Formula & Space group & Case & Theory & Remark & Surface energy σ [J m⁻²] \\
\hline
W2Mo & Cmmm & (010) surface, 4.8 Å film & r²SCAN & doubtful: it includes the strain energy of another functional's geometry & 4.16 \\